Sr5Fe2Cr3O14 (P-3m1, #164) by r²SCAN -> highest spin magnetic moment among all atomic sites 3.950 μB
Lu2Fe4SnSi3 (Pma2, #28) by GGA-PBE -> highest spin magnetic moment among all atomic sites 1.930 μB
Rb2NaCo3F12 (C2/m, #12) by PBE+U -> highest spin magnetic moment among all atomic sites 3.260 μB
CrTiCN (P4/mmm, #123) by HSE06 -> highest spin magnetic moment among all atomic sites 2.260 μB
CoNiTi2O6 (R3, #146) by PBE+U -> highest spin magnetic moment among all atomic sites 2.710 μB
Sc3Fe20B6 (Fm-3m, #225) by GGA-PBE -> highest spin magnetic moment among all atomic sites 2.170 μB
BaTi2Mn2O9 (Pmmn) by r²SCAN -> highest spin magnetic moment among all atomic sites 2.890 μB
Pb3SnRu2O9 (P4/mmm, #123), +1% (110) biaxial strain by GGA-PBEsol -> highest spin magnetic moment among all atomic sites 1.236 μB, E_strain 2.122 meV atom⁻¹, average of the two in-plane principal stresses (tension taken as positive) 2.744 GPa
potassium tetrafluorocuprate(II) (K2CuF4) (P2_1/c, #14) by PBE+U -> highest spin magnetic moment among all atomic sites 0.809 μB
Re2O4Cl5 (P1) by LDA -> highest spin magnetic moment among all atomic sites 0.632 μB
Sr3VO4 (Pm-3m) by revPBE -> highest spin magnetic moment among all atomic sites 2.628 μB
manganese monosulfide (MnS) (Cmc2_1, #36), uniaxially strained by +1.5% along [100] by HSE06 -> highest spin magnetic moment among all atomic sites 4.327 μB; vs experimental value: unstrained MnS (α, Fm-3m): ordered moment = 5 μB (for Mn, low temperature, neutron diffraction)
GdGa3O6 (Cm), +3.6% biaxial strain in the (001) plane, other dimensions held by GGA-PBE -> highest spin magnetic moment among all atomic sites 6.767 μB, E_strain 26.41 meV atom⁻¹, average of the two in-plane principal stresses (tension taken as positive) 8.851 GPa
K3CrF6 (Fm-3m, #225) by PBE+U -> highest spin magnetic moment among all atomic sites 2.910 μB
MgMnSSe (Pmm2), on the lattice of MgZnSSe by LDA -> highest spin magnetic moment among all atomic sites 4.647 μB
CdMnSe2 (Cm, #8) by r²SCAN -> highest spin magnetic moment among all atomic sites 4.227 μB
CsMnNiF6 (Imma, #74) by PBE+U -> highest spin magnetic moment among all atomic sites 3.850 μB
MoCrSi2 (P2_1, #4), under biaxial strain of -2.4% in the (001) plane, other dimensions fixed by r²SCAN (remark: doubtful) -> highest spin magnetic moment among all atomic sites 1.677 μB
Eu4Co3Ga16 (P4/mmm, #123) by PBE+U -> highest spin magnetic moment among all atomic sites 6.680 μB
MoReTe4 (P-6m2), at 1 GPa by rev-vdW-DF2 (remark: doubtful) -> highest spin magnetic moment among all atomic sites 0.348 μB
BaCrSi2O7 (Cmcm, #63) by r²SCAN -> highest spin magnetic moment among all atomic sites 2.050 μB
Ba4Fe2O7 (P2_1/c, #14) by PBE+U -> highest spin magnetic moment among all atomic sites 4.140 μB
Cs2LiCoF6 (R-3m, #166) by HSE06 -> highest spin magnetic moment among all atomic sites 3.234 μB
iron dichloride (FeCl2), 2D slab by HSE03 -> highest spin magnetic moment among all atomic sites 3.651 μB